Simulation summary

We ran r2SCAN on W_In-O_i in InGaZnO4 (IGZO) (P2/m, no. 10) (with its cations ordered, on the In site with 6 O neighbours at a mean 2.19 Å, net spin 0 μB at charge +1 and 1 μB at charge 0, in a metastable form at charge +1) (remark: one charge would lose its carrier to a band; such barriers missed their lab check, and real ones can be far lower) and found that its classical electron capture barrier at charge +1 from the configuration coordinate diagram is 0.29 eV and its classical hole-capture energy barrier from the crossing of the configuration-coordinate curves, initial charge 0 is 0.34 eV.
When the point defect O_i in ordered Hf0.5Zr0.5O2 (Pc, no. 7) (net spin 0 μB at charge 0 and 1 μB at charge -1) is calculated with HSE06 (remark: a lower electronic state was found; one charge is never the lowest (negative U); the host also self-traps holes; such barriers missed their lab check, and real ones can be far lower), the classical hole-capture energy barrier from the crossing of the configuration-coordinate curves, initial charge -1 is 0.00 eV.
When Si_Hf-W_Hf in monoclinic hafnium oxide (net spin 1 μB at charge +1 and 2 μB at charge 0, in a metastable form at charge +1) is calculated with r2SCAN (remark: the carrier changes its orbital on the way; such barriers missed their lab check, and real ones can be far lower), the classical electron capture barrier at charge +1 from the configuration coordinate diagram is 0.36 eV and the Marcus barrier for electron capture in charge state +1 is 0.34 eV.
When the point defect N_O in cubic yttrium oxide (Ia-3, no. 206) (net spin 0 μB at charge +1 and 1 μB at charge 0) is calculated with r2SCAN (remark: one charge is never the lowest (negative U); the spin is unsure; the carrier changes its orbital on the way; one vibration describes it poorly; from an extrapolated curve; such barriers missed their lab check, and real ones can be far lower), the classical electron capture barrier at charge +1 from the configuration coordinate diagram is 0.00 eV.
When Sc on Si's site next to Sc on Si's site in 4H-SiC (P63mc) (on the quasi-cubic site of Si and the quasi-cubic site of Si, net spin 1 μB at charge -1 and 0 μB at charge -2) is calculated with HSE06 (remark: the pair isn't bound at some charges; such barriers missed their lab check, and real ones can be far lower), the classical electron capture barrier at charge -1 from the configuration coordinate diagram is 2.12 eV, the Marcus barrier for electron capture in charge state -1 is 2.46 eV and the hole capture barrier from Marcus theory (initial charge state -2) is 0.23 eV.
We ran DD-r²SCAN on Cd on In's site in bixbyite In2O3 (Ia-3) (on the In site with 6 O neighbours at a mean 2.19 Å, net spin 1 μB at charge 0 and 0 μB at charge -1) (remark: such barriers missed their lab check, and real ones can be far lower) and found that its classical electron capture barrier at charge 0 from the configuration coordinate diagram is 0.77 eV and its Marcus barrier for electron capture in charge state 0 is 1.06 eV.
When the point defect Br_O in β-gallium oxide (C2/m, no. 12) (on the O site with 3 Ga neighbours at a mean 1.91 Å, net spin 0 μB at charge +3 and 1 μB at charge +2) is calculated with DD-r²SCAN (remark: one charge is never the lowest (negative U); one vibration describes it poorly; the host also self-traps holes; such barriers missed their lab check, and real ones can be far lower), the classical hole-capture energy barrier from the crossing of the configuration-coordinate curves, initial charge +2 is 0.44 eV.
We ran DD-r²SCAN on the point defect Ni_Zr in monoclinic zirconia (net spin 2 μB at charge +2 and 1 μB at charge +1, in a metastable form at charge +2) (remark: the same atoms are lower as another defect; the host also self-traps holes; from an extrapolated curve; such barriers missed their lab check, and real ones can be far lower) and found that its classical hole-capture energy barrier from the crossing of the configuration-coordinate curves, initial charge +1 is 0.04 eV and its hole capture barrier from Marcus theory (initial charge state +1) is 0.05 eV.
We ran r2SCAN on Sn on Si's site next to interstitial F in diamond cubic Si (Fd-3m) (net spin 0 μB at charge +1 and 1 μB at charge 0, in a metastable form at charge +1) (remark: it has rearranged away from the named sites; one charge is never the lowest (negative U); the pair isn't bound at some charges; from an extrapolated curve; such barriers missed their lab check, and real ones can be far lower) and found that its classical electron capture barrier at charge +1 from the configuration coordinate diagram is 0.01 eV, its Marcus barrier for electron capture in charge state +1 is 0.00 eV and its hole capture barrier from Marcus theory (initial charge state 0) is 1.57 eV.
When Ga_Al-V_O in sapphire (alumina) (net spin 1 μB at charge -1 and 0 μB at charge -2) is calculated with HSE06 (remark: such barriers missed their lab check, and real ones can be far lower), the classical electron capture barrier at charge -1 from the configuration coordinate diagram is 0.08 eV and the Marcus barrier for electron capture in charge state -1 is 0.07 eV.
We ran HSE06 on Si_Ga-V_Ga in alpha-gallium nitride (net spin 1 μB at charge -1 and 0 μB at charge -2) (remark: such barriers missed their lab check, and real ones can be far lower) and found that its classical electron capture barrier at charge -1 from the configuration coordinate diagram is 0.17 eV, its Marcus barrier for electron capture in charge state -1 is 0.22 eV and its hole capture barrier from Marcus theory (initial charge state -2) is 0.66 eV.
When Zn on Ga's site next to a vacancy of Ga in zinc-blende GaAs (F-43m) (net spin 0 μB at charge -2 and 1 μB at charge -3) is calculated with HSE06 (remark: the same atoms are lower as another defect; the spin is unsure; a lower electronic state was found; the pair isn't bound at some charges; one vibration describes it poorly; such barriers missed their lab check, and real ones can be far lower), the classical electron capture barrier at charge -2 from the configuration coordinate diagram is 0.03 eV.